Simulation summary

At the PBEsol level, Rh_5 on TiN(111):NH, with NH in all sites of the next N layer (lowest-energy structure found, unreacted with the surface) (remark: the same calculation in r2SCAN+rVV10 missed its lab check; rests on an intact structure that is metastable against reacting with the surface; an idealized termination) shows a binding energy per atom against isolated adatoms (positive if bound) of 0.45 eV, an energy to detach one atom as an isolated adatom of 1.09 eV, an energy per atom relative to the bulk metal of 2.58 eV and a binding energy per atom against free atoms (positive if bound) of 4.09 eV.

At the HSE06+D3(BJ)//r²SCAN+rVV10 level, Rh_6/α-cristobalite SiO<sub>2</sub>(101) with 4.9 single Si–OH groups per nm² (lowest-energy structure found, unreacted with the surface) (remark: the same calculation in r2SCAN+rVV10 missed its lab check; may include a change of the surface itself) shows a binding energy per atom against isolated adatoms (positive if bound) of 1.61 eV and a binding energy per atom against free atoms (positive if bound) of 2.59 eV.

At the PBEsol level, a 2-atom Ir cluster on Si(111), with one CH3 on each top Si atom (lowest form found, unreacted with the surface) (remark: the same calculation in r2SCAN+rVV10 missed its lab check; may include a change of the surface itself; an atom lies within the surface; includes the cost of raising sunken adatoms to the surface; rests on an intact structure that is metastable against reacting with the surface) shows a binding energy per atom against isolated adatoms (positive if bound) of -1.76 eV and an energy to detach one atom as an isolated adatom of -3.53 eV.